DFT results

ReSTe (space group F-43m) was studied in PBE (remark: doubtful: the gap is so narrow that the bands may be crossed or inverted), where its calculated direct band gap equals 0.681 eV.

Neutral O in an interstitial position in SnSi5N8 (space group R-3m) (28-atom host supercell) was studied in HSE06@PBE, where its calculated largest E_g near the Fermi energy equals 3.552 eV and its calculated energy of the lowest unoccupied state relative to the highest occupied state equals 3.552 eV.

Au substituting for Mn in Rb2MnS2 (space group Ibam) (1 in 6) was studied in r2SCAN+rVV10 (remark: not the ground state), where its total magnetic moment per cell equals 24 μB and its highest spin magnetic moment among all atomic sites equals 4.151 μB.

R8 Ge (+1% biaxial strain in the (0001) plane) was studied in GFN1-xTB (tight binding), where its DOS within ~0.4 eV of E_F equals 0.152 states/eV per atom.

Within LDA, a thin film exposing the (001) face of AlN (ca. 10 Å thick) is found to have an electron affinity χ of 1.59 eV.

the (110) BeCo2Ti surface (space group Fm-3m) (thickness t = 3.9 Å) was studied in PBE, where its DOS within ~0.2 eV of E_F equals 0.809 states/eV per atom.

Within PBEsol, a Ge dopant on a Sb site (site 1 of 2) in Ga3SbAs2 (space group P3m1) (12.5% Ge doping) is found to have a unit cell dimension a of 4.090 angstrom, a cell length c of 20.18 angstrom, a ⟨d⟩ from the doped site to its 4 NNs of 2.423 angstrom and a ΔV/V (per-atom volumes) of -1.040 %.

Within PBE, the (110) gamma-CuBr surface (thickness t = 8.1 Å) (remark: doubtful: this method may have relaxed the cell to another structure than the given one) is found to have a surface energy σ of 0.02 J/m².

B3N2As (space group C2/m) was studied in PBE, where its unit cell dimension a equals 12.81 angstrom, its b-axis lattice constant equals 2.585 angstrom, its cell length c equals 8.756 angstrom, its ρ equals 3.665 g/cm^3, its average nearest-neighbor distance equals 1.576 angstrom and its conventional-cell β equals 122.2 °.

The (10-10) surface of hcp Ni (space group P63/mmc) (8.5 Å film) was studied in PET-OMat-S (machine-learned potential), where its surface energy σ equals 2.05 J/m². Measurements on Ni (Fm-3m) find a mean surface energy of 2.28 J/m² (crystal-vapor).

A neutral Ta vacancy (site 1 of 3) in ZrTa5C6 (space group P-3m1) (36-atom cell, from the pure elements) was studied in PET-OMAD-S (machine-learned potential), where its E_form equals 5.89 eV.

the (11-20) CSi3 surface (space group P3m1) (thickness t = 8.4 Å) was studied in LDA, where its valence band maximum below the vacuum level equals 4.84 eV.

Within LAK, a Se dopant on a Sb site in zinc-blende InSb (1 out of 16) is found to have a calculated energy of the lowest unoccupied state relative to the highest occupied state of 0.000 eV.

Within MS2, a neutral Mg interstitial in BaMg4Si3 (space group P4/mmm) (32-atom cell) is found to have a DOS within ~0.4 eV of E_F of 0.160 states/eV per atom.

Within LDA, a two-dimensional crystal of TiSSe is found to have a calculated VBM–CBM gap of 0.00 eV.

Within r²SCAN, WSiC2 (space group R3m) (remark: doubtful: it includes the strain energy of another functional's geometry) is found to have a ΔH_f of 0.25 eV/atom.